[PET-OMat-S (machine-learned potential)] TiNiGe2 in Pmn21, (100) surface, 5.8 Å film: specific surface energy = 1.1 J/m2
[r2SCAN meta-GGA] WCoP (001) surface in Pnma, no. 62, 13.4 Å slab: specific surface energy = 2.6 J/m2
[PET-OMAD-S (machine-learned potential)] Hf2Ta3 in C2/m, (100) surface, 13.8 Å film: specific surface energy = 1.9 J/m2
[r2SCAN meta-GGA] AgCoNiAl3 in P3m1, (11-20) surface, 6.3 Å film (remark: doubtful: it includes the strain energy of another functional's geometry): specific surface energy = 1.5 J/m2
[PW91] PtIrGeSi (100) surface in Pmn2₁, no. 31, 3.6 Å slab (remark: doubtful: it includes the strain energy of another functional's geometry): specific surface energy = 1.2 J/m2
[SevenNet-l3i5 (machine-learned potential)] Sn2SeTe in R-3m, (11-20) surface, 4.3 Å film: specific surface energy = 0.1 J/m2
[r2SCAN meta-GGA] Sn₄Cu (110) surface in Ccce, no. 68, 5.6 Å slab: specific surface energy = 0.3 J/m2
[r2SCAN meta-GGA] NbTaC₂ (110) surface in P4/mmm, no. 123, 8.9 Å slab (remark: doubtful: it includes the strain energy of another functional's geometry): specific surface energy = 1.6 J/m2
[GGA-PBEsol] orthorhombic perovskite CeBaO₃ (001) surface in Pnma, no. 62, 12.4 Å slab: specific surface energy = 0.9 J/m2
[GGA-PBEsol] Ti3Cr2N5 in C2/m, (100) surface, 4.2 Å film: specific surface energy = 2.5 J/m2
[revPBE] α-Zr in P63/mmc, (0001) surface, 12.9 Å film: specific surface energy = 1.5 J/m2 [observed: Zr (α (hcp), P63/mmc): mean surface energy 1.9 J/m²]
[GGA-PBEsol] AlInCTe (112̄0) surface in R3m, no. 160, 7.1 Å slab: specific surface energy = 0.4 J/m2